DFT results

Cd2SnSiP4 (space group I-4) / GGA-PBEsol / lowest optical phonon at the zone centre (negative if imaginary) 59.58 cm⁻¹
Ti₄VBi₂ (space group I4/mcm) / GGA-PBEsol / lowest optical phonon at the zone centre (negative if imaginary) 64.33 cm⁻¹
Nb₄VRu (space group P4/mmm) / GGA-PBEsol / lowest optical phonon at the zone centre (negative if imaginary) 82.68 cm⁻¹
Mg₃Sc₄Ru (space group P4/mmm) / GGA-PBEsol / lowest optical phonon at the zone centre (negative if imaginary) 69.30 cm⁻¹
ordered Hg₀.₇₅Zn₀.₂₅S (space group Cm) / MACE-MPA-0 (machine-learned potential) / lowest optical phonon at the zone centre (negative if imaginary) 25.14 cm⁻¹
SrCa₂Mg₂Ga₂ (space group R3̄m) / GGA-PBEsol / lowest optical phonon at the zone centre (negative if imaginary) 72.98 cm⁻¹
Ti₅InBi₂ (space group I4/mcm) / GGA-PBEsol / lowest optical phonon at the zone centre (negative if imaginary) 38.07 cm⁻¹
YRhPdZn (space group F4̄3m) / SevenNet-l3i5 (machine-learned potential) / lowest optical phonon at the zone centre (negative if imaginary) 87.24 cm⁻¹
ordered PbS₀.₄Se₀.₂Te₀.₄ (space group C2/m) / PET-OMAD-S (machine-learned potential) / lowest optical phonon at the zone centre (negative if imaginary) 24.06 cm⁻¹
Pt₂Pd₅ (space group C2/m) / GGA-PBEsol / lowest optical phonon at the zone centre (negative if imaginary) 90.44 cm⁻¹
FeCo4Ni2 (space group R3m) / GGA-PBEsol / lowest optical phonon at the zone centre (negative if imaginary) 61.50 cm⁻¹
SrCa₂N₂ (space group P3̄m1) / GGA-PBEsol / lowest optical phonon at the zone centre (negative if imaginary) 81.25 cm⁻¹ / mean electronic relative permittivity 6.173 / long-wavelength refractive index (mean over directions) 2.485
CsScCdCl₆ (space group P312) / PET-OMat-S (machine-learned potential) / lowest optical phonon at the zone centre (negative if imaginary) 41.56 cm⁻¹
Pt7Cu5 (space group C2/m) / MEAM (force field) / lowest optical phonon at the zone centre (negative if imaginary) 52.33 cm⁻¹
LaAu₃As₂ (space group P1̄) / GGA-PBEsol / lowest optical phonon at the zone centre (negative if imaginary) 28.27 cm⁻¹
CsPo (space group P6₃/mmc) / PET-MAD-S 1.6 (machine-learned potential) / lowest optical phonon at the zone centre (negative if imaginary) 34.73 cm⁻¹
ScGeTe (space group P4/nmm) / PET-OMat-S (machine-learned potential) / lowest optical phonon at the zone centre (negative if imaginary) 84.37 cm⁻¹
Mg2LaAs2 (space group P-3m1) / PET-MAD-S 1.6 (machine-learned potential) / lowest optical phonon at the zone centre (negative if imaginary) 107.7 cm⁻¹
ordered Hf₀.₅Zr₀.₅STe (space group C2/m) / rVV10 / lowest optical phonon at the zone centre (negative if imaginary) 58.23 cm⁻¹
ordered Ta₀.₅Nb₂.₅W (space group I4/mmm) / GGA-PBEsol / lowest optical phonon at the zone centre (negative if imaginary) 101.3 cm⁻¹
SrY₃In₂ (space group Pmc2₁) / PET-OMAD-S (machine-learned potential) / lowest optical phonon at the zone centre (negative if imaginary) 33.94 cm⁻¹
Sr₂ZnO₂I₂ (space group I4/mmm) / rVV10 / lowest optical phonon at the zone centre (negative if imaginary) 53.52 cm⁻¹
Co3Ga4 (space group R-3m) / GGA-PBEsol / lowest optical phonon at the zone centre (negative if imaginary) 104.6 cm⁻¹
TiMoAl2 (space group Imm2) / PET-OMat-S (machine-learned potential) / lowest optical phonon at the zone centre (negative if imaginary) 170.8 cm⁻¹
RuNi₈ (space group I4/mmm) / GGA-PBEsol / lowest optical phonon at the zone centre (negative if imaginary) 173.0 cm⁻¹
NiAu₄ (space group I4/m) / AM05 / lowest optical phonon at the zone centre (negative if imaginary) 64.11 cm⁻¹
MgScIrNi (space group F-43m) / PET-OMat-S (machine-learned potential) / lowest optical phonon at the zone centre (negative if imaginary) 136.8 cm⁻¹
CaRh₂GaSi (space group I4mm) / SevenNet-l3i5 (machine-learned potential) / lowest optical phonon at the zone centre (negative if imaginary) 125.5 cm⁻¹
FeNi₅Ga₂ (space group I4/mmm) / GGA-PBEsol / lowest optical phonon at the zone centre (negative if imaginary) 153.3 cm⁻¹
Ti₂Pt₂Pd (space group P4/mbm) / MACE-MPA-0 (machine-learned potential) / lowest optical phonon at the zone centre (negative if imaginary) 60.42 cm⁻¹
TaRh₂Ga (space group P4/mmm) / PET-OMat-S (machine-learned potential) / lowest optical phonon at the zone centre (negative if imaginary) 112.2 cm⁻¹
Nb₇Ru (space group I4/mmm) / GGA-PBEsol / lowest optical phonon at the zone centre (negative if imaginary) 127.4 cm⁻¹